DFT results

[r2SCAN meta-GGA] a-InGaZnO4 obtained at a quenching rate of 270 K ps⁻¹, 11 non-hydroxyl O atoms (those within 4 Å of the defect) at interstitial H (charge -1; as a hydroxyl; nearest metals Zn at 2.4 Å, Zn at 2.4 Å, In at 2.5 Å, Ga at 2.6 Å and In at 2.6 Å) (remark: not checked against measurements; a learned potential made the glass; metals trap two of the electrons, and in HSE06 such forms are almost never as stable as charge +1; without the cell's charged background, about 0.2 eV higher per unit of positive charge): average defect-induced change in the initial-state O 1s binding energy of the same atoms = -0.04 eV